Simulation summary

With r²SCAN+rVV10//rev-vdW-DF2, we obtain for solid CH3GeNO (SMILES O=C=[N][GeH3]) (molecular solid, orthorhombic Pnma, 4 formula units per unit cell) (remark: the same calculation in rev-vdW-DF2 missed its lab check on differences between like compounds; melting and decomposition are ignored) a decadic logarithm of the saturation pressure p_sat in Pa at -125 °C of -5.1, a decadic logarithm of the saturation pressure p_sat in Pa at -75 °C of -0.1, a decadic logarithm of the saturation pressure p_sat in Pa at -25 °C of 2.9, a decadic logarithm of the saturation pressure p_sat in Pa at 25 °C of 4.8 and a sublimation point at 1 Torr of 233 K.

Calculations on ZrF4 in solid form (framework structure, space group P42/m, 8 formula units per primitive cell) with PBE0-D4//rev-vdW-DF2 (remark: the same calculation in rev-vdW-DF2 missed its lab check on differences between like compounds; melting and decomposition are ignored) yield a decadic logarithm of the saturation pressure p_sat in Pa at 25 °C of -19.2, a decadic logarithm of the saturation pressure p_sat in Pa at 400 °C of 0.3, a decadic logarithm of the saturation pressure p_sat in Pa at 450 °C of 1.4, a decadic logarithm of the saturation pressure p_sat in Pa at 500 °C of 2.3 and a sublimation point at 1 Torr of 763 K.

With r²SCAN-D4//rev-vdW-DF2, we obtain for solid Sn(iPr-amd)2 (molecular crystal of Pbca symmetry, primitive cell containing 8 formula units) (remark: the same calculation in rev-vdW-DF2 missed its lab check on differences between like compounds; melting and decomposition are ignored; this method overstates metal-organics' vapor pressures, on average over tenfold) a decadic logarithm of the saturation pressure p_sat in Pa at 25 °C of -1.8, a decadic logarithm of the saturation pressure p_sat in Pa at 100 °C of 2.0, a decadic logarithm of the saturation pressure p_sat in Pa at 150 °C of 3.8, a decadic logarithm of the saturation pressure p_sat in Pa at 200 °C of 5.2 and a sublimation point at 1 Torr of 375 K.

Calculations on solid Ga(iPr-amd)3 (molecular crystal, space group R3, 1 formula unit per primitive cell, hypothetical packing copied from the In analogue, an ordered model of a disordered crystal) with r²SCAN+rVV10//rev-vdW-DF2 (remark: the same calculation in rev-vdW-DF2 missed its lab check on differences between like compounds; melting and decomposition are ignored) yield a decadic logarithm of the saturation pressure p_sat in Pa at 25 °C of -7.1, a decadic logarithm of the saturation pressure p_sat in Pa at 125 °C of -0.7, a decadic logarithm of the saturation pressure p_sat in Pa at 175 °C of 1.5, a decadic logarithm of the saturation pressure p_sat in Pa at 225 °C of 3.2 and a sublimation point at 1 Torr of 466 K.

Calculations on solid Ta2Br10 (molecular crystal, space group C2/m, 3 formula units per primitive cell) with PBE0-D4//rev-vdW-DF2 (remark: the same calculation in rev-vdW-DF2 missed its lab check on differences between like compounds; melting and decomposition are ignored) yield a decadic logarithm of the saturation pressure p_sat in Pa at 25 °C of -1.6, a decadic logarithm of the saturation pressure p_sat in Pa at 75 °C of 0.8, a decadic logarithm of the saturation pressure p_sat in Pa at 125 °C of 2.6, a decadic logarithm of the saturation pressure p_sat in Pa at 175 °C of 4.0 and a sublimation point at 1 Torr of 384 K.

Calculations on Mo(C6H6)2 in solid form (molecular crystal, space group Pa-3, 4 formula units per primitive cell, hypothetical packing copied from the Cr analogue) with r²SCAN-D4//rev-vdW-DF2 (remark: the same calculation in rev-vdW-DF2 missed its lab check on differences between like compounds; melting and decomposition are ignored; this method overstates metal-organics' vapor pressures, on average over tenfold; the crystal wasn't fully relaxed) yield a decadic logarithm of the saturation pressure p_sat in Pa at 25 °C of -0.8, a decadic logarithm of the saturation pressure p_sat in Pa at 75 °C of 1.4, a decadic logarithm of the saturation pressure p_sat in Pa at 125 °C of 2.9, a decadic logarithm of the saturation pressure p_sat in Pa at 175 °C of 4.2 and a sublimation point at 1 Torr of 370 K.

With rev-vdW-DF2, we obtain for solid C12H27B (SMILES CC(C)(C)B(C(C)(C)C)C(C)(C)C) (molecular crystal, space group P63) (remark: this method missed its lab check on differences between like compounds; melting and decomposition are ignored; this functional's sublimation energies depend on the pseudopotentials) a decadic logarithm of the saturation pressure p_sat in Pa at 0 °C of 0.1, a decadic logarithm of the saturation pressure p_sat in Pa at 25 °C of 1.3, a decadic logarithm of the saturation pressure p_sat in Pa at 50 °C of 2.3, a decadic logarithm of the saturation pressure p_sat in Pa at 100 °C of 4.0 and a sublimation point at 1 Torr of 317 K.

Calculations on solid Ti(C7H7)(C5H5) (C7H7 has SMILES C1=CC=C[CH-]C=C1) (molecular crystal, space group Pnma, 4 formula units per primitive cell, hypothetical packing copied from the Zr analogue) with r²SCAN-D4//rev-vdW-DF2 (remark: the same calculation in rev-vdW-DF2 missed its lab check on differences between like compounds; melting and decomposition are ignored; this method overstates metal-organics' vapor pressures, on average over tenfold) yield a decadic logarithm of the saturation pressure p_sat in Pa at 25 °C of -0.3, a decadic logarithm of the saturation pressure p_sat in Pa at 75 °C of 1.9, a decadic logarithm of the saturation pressure p_sat in Pa at 125 °C of 3.4, a decadic logarithm of the saturation pressure p_sat in Pa at 175 °C of 4.7 and a sublimation point at 1 Torr of 356 K.

With rev-vdW-DF2, we obtain for solid Co(C5H5)2 (molecular crystal, space group P21/c, 2 formula units per primitive cell, hypothetical packing copied from the Fe analogue) (remark: this method missed its lab check on differences between like compounds; melting and decomposition are ignored; this method overstates metal-organics' vapor pressures, on average over tenfold; the crystal's vibrations may need more k-points; this functional's sublimation energies depend on the pseudopotentials) a decadic logarithm of the saturation pressure p_sat in Pa at 0 °C of -0.3, a decadic logarithm of the saturation pressure p_sat in Pa at 25 °C of 0.9, a decadic logarithm of the saturation pressure p_sat in Pa at 50 °C of 2.0, a decadic logarithm of the saturation pressure p_sat in Pa at 100 °C of 3.6 and a sublimation point at 1 Torr of 327 K.

With PBE0-D4//rev-vdW-DF2, we obtain for solid CH8BN (SMILES [BH3-][NH2+]C) (molecular crystal, space group Pnma, 4 formula units per primitive cell) (remark: the same calculation in rev-vdW-DF2 missed its lab check on differences between like compounds; melting and decomposition are ignored) a decadic logarithm of the saturation pressure p_sat in Pa at 25 °C of -0.2, a decadic logarithm of the saturation pressure p_sat in Pa at 50 °C of 1.0, a decadic logarithm of the saturation pressure p_sat in Pa at 100 °C of 2.7, a decadic logarithm of the saturation pressure p_sat in Pa at 150 °C of 4.0 and a sublimation point at 1 Torr of 355 K.

Calculations on solid Cu(hfac)2 (molecular crystal, space group P-1, Z = 1 in the primitive cell) with rev-vdW-DF2 (remark: this method missed its lab check on differences between like compounds; melting and decomposition are ignored; this method overstates metal-organics' vapor pressures, on average over tenfold; a very soft mode may overstate the entropy and pressure; this functional's sublimation energies depend on the pseudopotentials) yield a decadic logarithm of the saturation pressure p_sat in Pa at 0 °C of -1.3, a decadic logarithm of the saturation pressure p_sat in Pa at 25 °C of 0.4, a decadic logarithm of the saturation pressure p_sat in Pa at 50 °C of 1.8, a decadic logarithm of the saturation pressure p_sat in Pa at 100 °C of 4.1 and a sublimation point at 1 Torr of 329 K.

Calculations on solid C3H12BN (SMILES [BH3-][N+](C)(C)C) (molecular crystal, space group R3m, Z = 1 in the primitive cell) with PBE0-D4//rev-vdW-DF2 (remark: the same calculation in rev-vdW-DF2 missed its lab check on differences between like compounds; melting and decomposition are ignored) yield a decadic logarithm of the saturation pressure p_sat in Pa at 0 °C of 2.1, a decadic logarithm of the saturation pressure p_sat in Pa at 25 °C of 3.1, a decadic logarithm of the saturation pressure p_sat in Pa at 50 °C of 3.9, a decadic logarithm of the saturation pressure p_sat in Pa at 100 °C of 5.2 and a sublimation point at 1 Torr of 273 K.

With rev-vdW-DF2, we obtain for solid Mg2(dmamp)2(acac)2 (molecular crystal, space group P-1, Z = 1 in the primitive cell) (remark: this method missed its lab check on differences between like compounds; melting and decomposition are ignored; this method overstates metal-organics' vapor pressures, on average over tenfold; this functional's sublimation energies depend on the pseudopotentials) a decadic logarithm of the saturation pressure p_sat in Pa at 25 °C of -5.6, a decadic logarithm of the saturation pressure p_sat in Pa at 100 °C of -0.5, a decadic logarithm of the saturation pressure p_sat in Pa at 150 °C of 1.9, a decadic logarithm of the saturation pressure p_sat in Pa at 200 °C of 3.8 and a sublimation point at 1 Torr of 429 K.

Calculations on W4Cl16S4 in solid form (molecular crystal, SG P21/c, 2 f.u./primitive cell) with r²SCAN+rVV10//rev-vdW-DF2 (remark: the same calculation in rev-vdW-DF2 missed its lab check on differences between like compounds; melting and decomposition are ignored) yield a decadic logarithm of the saturation pressure p_sat in Pa at 0 °C of -0.8, a decadic logarithm of the saturation pressure p_sat in Pa at 25 °C of 0.5, a decadic logarithm of the saturation pressure p_sat in Pa at 50 °C of 1.6, a decadic logarithm of the saturation pressure p_sat in Pa at 100 °C of 3.4 and a sublimation point at 1 Torr of 336 K.

Calculations on solid Fe(C7H7O)2 (C7H7O has SMILES CC([O-])=C1C=CC=C1) (molecular crystal, SG P21/c, 4 f.u./primitive cell) with rev-vdW-DF2 (remark: this method missed its lab check on differences between like compounds; melting and decomposition are ignored; this method overstates metal-organics' vapor pressures, on average over tenfold; this functional's sublimation energies depend on the pseudopotentials) yield a decadic logarithm of the saturation pressure p_sat in Pa at 25 °C of -4.9, a decadic logarithm of the saturation pressure p_sat in Pa at 125 °C of 0.6, a decadic logarithm of the saturation pressure p_sat in Pa at 175 °C of 2.4, a decadic logarithm of the saturation pressure p_sat in Pa at 225 °C of 3.8 and a sublimation point at 1 Torr of 441 K.

With r²SCAN-D4//rev-vdW-DF2, we obtain for solid Zn2(C10H24N3O)2(Me)2 (C10H24N3O has SMILES CN(C)CC([O-])(CN(C)C)CN(C)C) (molecular crystal, space group P21/c, 2 formula units per primitive cell) (remark: the same calculation in rev-vdW-DF2 missed its lab check on differences between like compounds; melting and decomposition are ignored; this method overstates metal-organics' vapor pressures, on average over tenfold) a decadic logarithm of the saturation pressure p_sat in Pa at 25 °C of -5.9, a decadic logarithm of the saturation pressure p_sat in Pa at 125 °C of 0.5, a decadic logarithm of the saturation pressure p_sat in Pa at 175 °C of 2.6, a decadic logarithm of the saturation pressure p_sat in Pa at 225 °C of 4.3 and a sublimation point at 1 Torr of 435 K.